Compound  Method  Remark  log10 k (s⁻¹) at 300 °C in 100 Pa N$_{2}$
gas-phase reaction Al(C2H5)2(EtCp) → AlH(C2H5)(EtCp) + C2H4  transition-state theory on r2SCAN-D4//PBE0-D3(BJ) with Lindemann falloff  the same calculation in ωB97M-V missed its lab check on main-group rates  -0.2